| formula | space group | system | functional | result | measured |
|---|---|---|---|---|---|
| Ho2Ir5B2 | R-3m | - | PBE | density 16.06 g/cm³; energy above competing phases -20 meV/atom; states at Fermi level 0.38 per eV per atom | - |
| LiCaAgC4 | Cm, monoclinic | - | r2SCAN | density 2.84 g/cm³; energy above competing phases 369 meV/atom; cohesive energy 5.06 eV/atom | - |
| αII-vanadyl phosphate | - | - | r2SCAN | density 3.37 g/cm³; energy above competing phases -76 meV/atom; cohesive energy 5.61 eV/atom | - |
| Tb3SnN | Pm-3m, cubic | - | r2SCAN | density 9.12 g/cm³; states at Fermi level 0.51 per eV per atom | - |
| K2RuO4 | Pnma | - | r2SCAN+rVV10 | density 3.34 g/cm³; energy above competing phases 47 meV/atom; cohesive energy 4.34 eV/atom | - |
| Bi2O(SO4)2 | C2, monoclinic | NSP calculation | PBE | density 4.92 g/cm³; cohesive energy 4.35 eV/atom | - |
| LaThN2I | Cmcm, orthorhombic | - | r2SCAN | density 7.08 g/cm³; energy above competing phases -71 meV/atom; cohesive energy 6.04 eV/atom | - |
| magnesium metagermanate (MgGeO3) | R3c, rhombohedral | - | r2SCAN | density 5.09 g/cm³; energy above competing phases 79 meV/atom; cohesive energy 5.09 eV/atom | MgGeO3 (ilmenite, R-3): density = 4.97 g/cm³ |